DFT results

PET-MAD-S 1.6 (machine-learned potential) predicts that cubic Mo6AlGe (space group Pm-3, no. 200) has a softest optical mode frequency at q = 0 (negative if unstable) of 141.5 cm⁻¹. DFT-PBE predicts that Ba2YNbO6 (space group Fm-3m) (on the lattice of Ba2ScNbO6) has a softest optical mode frequency at q = 0 (negative if unstable) of -122.7 cm⁻¹, an average ε∞ of 4.826, a zero-frequency electronic refractive index (directional average) of 2.197 and a refractive index difference ne − no of 0.000. GFN1-xTB (tight binding) predicts that trigonal WMoS2Se2 (space group P3m1, no. 156) ((0001) in-plane biaxial strain of +3%) has a softest optical mode frequency at q = 0 (negative if unstable) of 18.85 cm⁻¹. DFT-PBEsol predicts that CsMgF3 (space group Pm-3m) (+0.8% biaxial strain in the (001) plane) has a softest optical mode frequency at q = 0 (negative if unstable) of 148.5 cm⁻¹, an average ε∞ of 2.484, a zero-frequency electronic refractive index (directional average) of 1.576 and a refractive index difference ne − no of 0.000. DFT-PBE predicts that xenotime YPO4 has a softest optical mode frequency at q = 0 (negative if unstable) of 123.5 cm⁻¹, an average ε∞ of 3.288, a zero-frequency electronic refractive index (directional average) of 1.813 and a refractive index difference ne − no of 0.118. Experimentally, it has a refractive index of 1.72 and a size of the birefringence of 0.095 (xenotime, at 589 nm). DFT (LDA) predicts that a sheet of H2FeO2 (+0.5% biaxial strain in its plane) has a softest optical mode frequency at q = 0 (negative if unstable) of 250.1 cm⁻¹. r²SCAN+rVV10 predicts that tetragonal Li5Cl4Br (space group I4/mmm, no. 139) (at 8 gigapascals) has a softest optical mode frequency at q = 0 (negative if unstable) of 78.36 cm⁻¹. DFT-PBE predicts that rhodochrosite (MnCO3) (space group R-3c, no. 167) has a softest optical mode frequency at q = 0 (negative if unstable) of 143.8 cm⁻¹.